Simulation summary

Q: What does rev-vdW-DF2 give for NO adsorbed on the Al-terminated RuAl(100) surface (remark: this method missed its lab check)?
A: The ΔE_ads (negative for stable adsorption) is -3.30 eV and the energy of formation from NH3(g), H2O(g) and H2(g) is 0.92 eV.

Task: estimate the B2GP-PLYP-D3(BJ)//ωB97X-D3(BJ) result for the gas-phase DI process e⁻ + Mn(CO)5 → 2e⁻ + Mn(CO)4⁺ + CO (remark: not checked against measurements; a ground state's spin is unsure).
Answer: 0 K thermochemical limit for the reaction 10.51 eV

Task: estimate the r2SCAN+rVV10 result for a free-standing ZrO2 slab (parent phase: tetragonal P42/nmc, orientation: (001), cation layers: 4) (orientation given in the axes of a 3.6 × 3.6 × 5.2 Å cell, both faces clean) (remark: not checked against measurements; the k-mesh can miss a band edge).
Answer: two-surface average ionization energy (IE) 7.59 eV, electron affinity χ (two-surface average) 3.66 eV and calculated band-gap energy (counting any surface states) 3.94 eV

Task: estimate the LAK + Landauer transport result for the fcc Cu(111) / 3 F atoms per nm² / fcc Cu(111) junction (listed from the bottom up, close-packed rows parallel, the two leads aligned) (remark: the same calculation in r2SCAN missed its lab check on sharp joins of pure metals; an idealized interface).
Answer: RA product 0.255 fΩ m², ⟨R⟩, average electron reflection probability 22.2 % and Landauer–Büttiker conductance per unit area 0.8696 ×10¹⁵ S/m²

Q: What does r2SCAN + transition-state theory give for V_O in amorphous In-Ga-Zn-O (In:Ga:Zn = 2:1:2 at. ratio) (averaged across samples) (remark: a learned potential made the glass; not checked against measurements)?
A: The common logarithm of the defect's effective diffusion coefficient in cm² s⁻¹, 100 °C, EF = EC, trapping at charge 0 included is -20.6, the common logarithm of the defect's effective diffusion coefficient in cm² s⁻¹, 200 °C, EF = EC, trapping at charge 0 included is -16.7, the common logarithm of the defect's effective diffusion coefficient in cm² s⁻¹, 300 °C, EF = EC, trapping at charge 0 included is -14.1 and the common logarithm of the defect's effective diffusion coefficient in cm² s⁻¹, 400 °C, EF = EC, trapping at charge 0 included is -12.3.

Q: What does r2SCAN+rVV10 give for a Pca2_1 HfO2 (011) slab in vacuum (8 cation layers) (polarization along c, 2 F⁻ adsorbed on the positive surface and 2 O replaced by F on the negative surface per 37 Å² cell) (remark: not checked against measurements; it may have no barrier to the lower form; only metastable)?
A: The polar displacement at the film centre normalised to bulk, projected on the bulk polarisation direction is 190 %, the in-plane cation–anion polar displacement magnitude δ∥ at the film center is 0.375 angstrom and the polar displacement of cations relative to anions at the film center, toward the positive surface is 0.396 angstrom.

Q: What does r2SCAN+rVV10 give for a pseudomorphic Ni overlayer on clean cubic TaN(100) (remark: this method missed its lab check on wetting; depends on the slab's thickness, as the crystal is unstable; includes a change of the substrate itself; a soft, vacancy-free slab, unlike the real crystal; the slab's layers can slide, which moves energies by 0.2 eV)?
A: The energy cost per film atom of growing monolayer 1 from strain-free bulk metal (negative when wetting is favoured) is 0.73 eV, the ΔE per atom for adding monolayer 2 from unstrained bulk metal is -0.18 eV, the change in surface free energy from the first ML at 0 K, with the metal chemical potential set to the bulk metal is 1.21 J/m² and the cohesive energy per atom of the first monolayer on the substrate, including film–substrate bonding, vs. free atoms (positive = bound) is 4.12 eV.

Q: What does r2SCAN with HSE06 band edges give for Ti on a lattice site (TiC) in C [Fd-3m] (remark: less sure for a partly filled d or f shell; the host's gap may be too narrow; this method missed its lab check)?
A: The charge-state transition level (+/0) referenced to the VBM is 0.30 eV, the charge-state transition level (+/0) under the CBM is 5.00 eV, the charge-state transition level (0/-) referenced to the VBM is 4.24 eV and the charge-state transition level (0/-) under the CBM is 1.05 eV.

Task: estimate the LAK on r2SCAN geometries result for GaN (P63mc) with Se on 1.39% of the N sites (6.1×10²⁰ cm⁻³) (periodic array of neutral dopants, at the undoped r2SCAN lattice, no spin-orbit coupling) (remark: not checked against measurements).
Answer: doped-to-undoped band velocity ratio at the Fermi surface, corrected for supercell band folding 0.99, spectral weight of the unfolded band at the Fermi surface 97 %, site-projected band weight on Se (Fermi surface) 0.4 % and fraction of the band on the replaced host atom prior to doping, at the Fermi surface 0.9 %

Task: estimate the rev-vdW-DF2//r2SCAN+rVV10 result for tricarbonyl(trimethylenemethane)ruthenium adsorbed on a full inhibitor layer of 1,2,4-triazole (bound by triazole → C2H3N3*; 3.8 per nm²) on bare Ru(0001) (1.57 nm² cell) (remark: not checked against measurements; the adsorbed precursor has a lower state, perhaps behind a barrier).
Answer: ΔE_ads for the molecularly adsorbed state (negative = stable) -0.57 eV

Task: estimate the HSE06 result for V_O in amorphous In-Ga-Zn-O (In:Ga:Zn = 5:1:6 at. ratio) (sample #2 (162 atoms), Fermi level at the CBM, relative to ½O2) (remark: a learned potential made the glass; not checked against measurements; corrected for the glass's own relaxation).
Answer: E_f + Em (lowest formation energy, long-range migration barrier), q = +2 3.04 eV

Task: estimate the RPBE result for SiC [P63mc] (4H, tensile loading ∥ [2-1-13], uniaxial stress state).
Answer: true stress at 1% elongation 4.60 GPa, true stress at 2.5% elongation 11.2 GPa, true stress at 5% elongation 21.0 GPa, true stress at 7.5% elongation 29.5 GPa, true stress at 10% elongation 36.3 GPa and true stress at 12.5% elongation 41.5 GPa

Q: What does r2SCAN+rVV10 give for Zr(NMe2)4 adsorbed on bare amorphous InGaZnO4 (intact molecule, surface coverage 0.86 nm^-2) (remark: partly dissociated, with a bond stretched by over 18%; one small patch, and a learned potential made the glass)?
A: The substrate deformation energy E_def,sub is 1.84 eV, the ΔE_def of the adsorbate is 3.42 eV, the interaction energy between the deformed adsorbate and the deformed surface is -9.65 eV and the nonlocal dispersion component of E_ads is -1.10 eV.

Task: estimate the HSE06 on r2SCAN+rVV10 geometries result for polar o-Hf0.5Zr0.5O2 with 3.12% of the cations replaced by C (unstressed, a single quasi-random Zr16Hf15CO64 supercell, uniform P reversal in which polar and spacer layers trade places).
Answer: calculated band-gap energy (at the transition state) 5.57 eV

Task: estimate the transition-state theory on optB88-vdW//r2SCAN+rVV10 result for Mo(CO)6 adsorbed on a full inhibitor layer of acetic acid (bound by AcOH + OH* → C2H3O2* + H2O; 3.4 per nm²) on OH-terminated amorphous SiO2 (4.1 OH nm⁻²) (cell footprint 1.45 nm²) (remark: not checked against measurements; one patch of a glass that a learned potential made; the slab has a lower form; with estimated vibrations).
Answer: Arrhenius activation energy Ea,des for desorption of the intact molecule, T = 250 °C 0.73 eV, common logarithm of k_des in s⁻¹ for the molecularly adsorbed species leaving intact at 150 °C 7.6, common logarithm of k_des in s⁻¹ for the molecularly adsorbed species leaving intact at 250 °C 9.3 and common logarithm of k_des in s⁻¹ for the molecularly adsorbed species leaving intact at 350 °C 10.5

Task: estimate the r2SCAN+rVV10//rev-vdW-DF2 result for the reaction MoF5(g) + 5/2 chd(g) → Mo(s) + 5/2 C6H6(g) + 5 HF(g) (chd: 1,3-cyclohexadiene) (remark: this method missed its lab check, putting depositions too far uphill).
Answer: reaction energy (electronic) 0.53 eV, Gibbs reaction energy at 200 °C, all gases at 1 bar each -1.94 eV, Gibbs reaction energy at 300 °C, all gases at 1 bar each -2.42 eV and Gibbs reaction energy at 400 °C, all gases at 1 bar each -2.91 eV